rhombohedral Al24Ca15O52Zn [R3m] by DFT (r2SCAN) → ρ_calc 2.65 g/cc, decomposition energy ΔEd (compound minus competing phases) 48 meV atom⁻¹, E_coh per atom 6.14 eV per atom
tetragonal Cu3GeS4 [I-42m], (111) slab by DFT (r2SCAN) → surface energy γ 0.62 J/m²
Mg7Fe(O2)8 [R-3] by DFT (r2SCAN) (remark: the magnetic order is undecided) → magnetic moment per atom 0.17 μB/atom
tetragonal Ba2SiSn3Zn4 [P4mm] by DFT (r2SCAN) → ρ_calc 6.22 g/cc, decomposition energy ΔEd (compound minus competing phases) 31 meV atom⁻¹, E_coh per atom 2.83 eV per atom, density of states at the Fermi energy 0.20 per eV per atom
rhombohedral O3Sc2 [R-3c] by hybrid DFT (HSE06) → calculated minimum direct energy gap 6.19 eV, ρ_calc 3.94 g/cc, decomposition energy ΔEd (compound minus competing phases) 40 meV atom⁻¹; vs measured: O3Sc2 (Ia-3): band gap = 6.0 eV (approximate); O3Sc2 (body-centred cubic, Ia-3): density = 3.864 g/cm³
Rb3GeTe3 [C2/c], (010) surface by the study of adsorption in HSE06+D4 (starting from r²SCAN+rVV10's structures) → CO adsorption energy (HSE06+D4) -0.27 eV
DyBiTe [P4/nmm], neutral Te vacancy, Te-rich by r²SCAN+rVV10 → formation enthalpy 2.84 eV
orthorhombic Ba2Sn [Pnma] by DFT (r2SCAN) → ρ_calc 4.90 g/cc, decomposition energy ΔEd (compound minus competing phases) -63 meV atom⁻¹, E_coh per atom 3.20 eV per atom
antiperovskite OPbYb3, (110) slab by DFT (r2SCAN) → WF 3.45 eV
monoclinic Lu12O28RuTa3 [C2] by DFT (r2SCAN) → volume per atom 12.7 Å3/atom
NiZn15Sn16Sb16As16 [P1] by r²SCAN+rVV10 → ρ_calc 5.70 g/cc, decomposition energy ΔEd (compound minus competing phases) 31 meV atom⁻¹, E_coh per atom 2.94 eV per atom, density of states at the Fermi energy 0.00 per eV per atom
cubic Mg3O4Zn [Pm-3m], (100) slab by DD-RSH-CAM, as a correction to r²SCAN (remark: from the mean of two faces 0.3 eV apart) → EA (DD-RSH-CAM) 0.34 eV, DD-RSH-CAM ionization energy (IE) of the lowest-energy facet 6.51 eV
orthorhombic SSc4Se3 [Cmmm] by DFT (r2SCAN) → ρ_calc 4.72 g/cc, decomposition energy ΔEd (compound minus competing phases) 36 meV atom⁻¹, E_coh per atom 5.22 eV per atom, density of states at the Fermi energy 0.50 per eV per atom
orthorhombic IrLaNd2 [Pnma] by r²SCAN+rVV10 (remark: 4f moments left out; the magnetic order is undecided) → maximum on-site magnetic moment 0.05 μB, saturation magnetization 0.05 T, magnitude of the spin polarisation P at the Fermi energy 8 %
defect chalcopyrite CdAl2Te4 [I-4] by HSE06+D3 → volume per atom 30.7 Å3/atom
orthorhombic AuIn2Na [Cmcm] by DFT (r2SCAN) → magnetic moment per atom 0.00 μB/atom